DFT results

TiN (100), bare, inhibitor layer of HCOOH (bound by HCOOH → CHO2* + ½ H2), A = 1.78 nm², θ = 0.6 molecules nm⁻² by r²SCAN+rVV10 (remark: its electronic state is in doubt) => fractional surface coverage by the molecules' van der Waals spheres 0.08, widest opening diameter 13.8 angstrom, average height of each molecule's highest atom above the surface 3.7 angstrom
clean W(110), inhibitor layer of butanal (bound by butanal → C4H7O* + ½ H2), A = 1.48 nm², θ = 0.7 molecules nm⁻² by r²SCAN+rVV10 => fractional surface coverage by the molecules' van der Waals spheres 0.19, widest opening diameter 9.1 angstrom, average height of each molecule's highest atom above the surface 4.8 angstrom
amorphous SiO2 with 4.1 OH per nm², inhibitor layer of hexamethyldisilazane (bound by SiMe3(NHSiMe3) + H* → SiC3H9* + SiC3H11N), 1.45 nm² cell, 0.7 molecules per nm² by r²SCAN+rVV10 (remark: one patch of a glass that a learned potential made; the slab has a lower form) => fractional surface coverage by the molecules' van der Waals spheres 0.20, widest opening diameter 10.1 angstrom, average height of each molecule's highest atom above the surface 2.8 angstrom
amorphous Al2O3 with 7.2 OH per nm², inhibitor layer of ethanol (bound by EtOH + OH* → C2H5O* + H2O), 1.11 nm² cell, 0.9 molecules per nm² by r²SCAN+rVV10 (remark: one patch of a glass that a learned potential made; the slab has a lower form) => fractional surface coverage by the molecules' van der Waals spheres 0.17, widest opening diameter 9.8 angstrom, average height of each molecule's highest atom above the surface 1.9 angstrom
β-Si3N4(0001) with 6.0 OH and 6.0 NH per nm², inhibitor layer of (dimethylamino)trimethylsilane (bound by SiMe3(NMe2) + H* → SiC3H9* + C2H7N), 1.50 nm² cell, 0.7 molecules per nm² by r²SCAN+rVV10 (remark: the slab has a lower form) => fractional surface coverage by the molecules' van der Waals spheres 0.22, widest opening diameter 9.1 angstrom, average height of each molecule's highest atom above the surface 3.3 angstrom
clean Cu(111), inhibitor layer of 3-hexyne (bound by hexyne → C6H9* + ½ H2), A = 1.48 nm², θ = 0.7 molecules nm⁻² by r²SCAN+rVV10 => fractional surface coverage by the molecules' van der Waals spheres 0.24, widest opening diameter 8.2 angstrom, average height of each molecule's highest atom above the surface 4.3 angstrom
clean Mo(110), inhibitor layer of N,N-dimethylaniline (bound by PhNMe2 → C8H10N* + ½ H2), A = 1.54 nm², θ = 0.7 molecules nm⁻² by r²SCAN+rVV10 => fractional surface coverage by the molecules' van der Waals spheres 0.32, widest opening diameter 7.6 angstrom, average height of each molecule's highest atom above the surface 4.3 angstrom
clean Pt(111), inhibitor layer of acetylacetone (enol) (bound by Hacac → C5H7O2* + ½ H2), A = 1.67 nm², θ = 0.6 molecules nm⁻² by r²SCAN+rVV10 (remark: the first product reacted further) => fractional surface coverage by the molecules' van der Waals spheres 0.23, widest opening diameter 9.2 angstrom, average height of each molecule's highest atom above the surface 4.3 angstrom
a-HfO2 with a surface OH coverage of 6.7 per nm², inhibitor layer of butanoic acid (bound by nPrCOOH + OH* → C4H7O2* + H2O), A = 1.19 nm², θ = 0.8 molecules nm⁻² by r²SCAN+rVV10 (remark: one patch of a glass that a learned potential made) => fractional surface coverage by the molecules' van der Waals spheres 0.23, widest opening diameter 8.9 angstrom, average height of each molecule's highest atom above the surface 2.9 angstrom
a-Ta2O5 with a surface OH coverage of 4.7 per nm², inhibitor layer of pyridine (bound by pyridine → pyridine*), A = 1.27 nm², θ = 0.8 molecules nm⁻² by r²SCAN+rVV10 (remark: one patch of a glass that a learned potential made; the slab has a lower form) => fractional surface coverage by the molecules' van der Waals spheres 0.21, widest opening diameter 9.5 angstrom, average height of each molecule's highest atom above the surface 1.9 angstrom